Simulation summary

According to r2SCAN+rVV10, CdCuLiSiSe₂S₂ (Pc, monoclinic) has a crystal density of 4.26 g cm⁻³, an energy relative to the most stable decomposition products of 18 meV atom⁻¹ and a cohesive energy per atom of 3.72 eV per atom.
At the DFT-r2SCAN level, ZnCd₃Ti₄B₇ (Cmcm, orthorhombic) shows a volume per atom of 11.7 Å³ per atom.
According to r2SCAN+rVV10, W₃SbSe₅ (Cm, monoclinic) has a ΔEf of -0.39 eV per atom.
At the DFT-HSE06 level, AlMn₄Cu₇YbGe₃Se₁₆ (P1, triclinic) (remark: the magnetic order is undecided) shows a site magnetic moment (max.) of 4.42 μB, a magnetic polarization J of 0.00 T and an energy gain of the FM state over the most stable alternative spin configuration of -4 meV per magnetic atom.
According to r2SCAN+rVV10, CdAg₃K₂ (P6₃/mmc, hexagonal) has a magnetic moment of 0.00 μB per atom.
According to r2SCAN+rVV10, Ir₂SnTe₂S (Pm, monoclinic) has a computed E_gap of 0.00 eV.
According to DFT-r2SCAN, AgCuIr₂Y₄ (P4/mmm, tetragonal) has a computed E_gap of 0.00 eV.
At the r2SCAN+rVV10 level, LiTlMg2Zn4S8 (P-4) shows a volume per atom of 21.0 Å³ per atom.
According to DFT-r2SCAN, the PdCaGe₃ (110) surface (Pm3̄n, cubic) has a specific surface energy of 0.65 J/m².
According to r2SCAN+rVV10, Be₂CdMgTe₄ (I4̄, tetragonal) has a ΔEf of -0.59 eV per atom.
According to DFT-r2SCAN, the V₂Hf₃Si₃ (101̄0) surface (P6₃/mcm, hexagonal) has an E_vac − EF of 4.85 eV.
According to r2SCAN+rVV10, HgCs₂Te (Fm3̄m, cubic) has a magnetic moment of 0.00 μB per atom.